First-principles data

DFT-PBEsol run on cubic HfZn (Pm-3m) finished: E_f = -0.22 eV atom⁻¹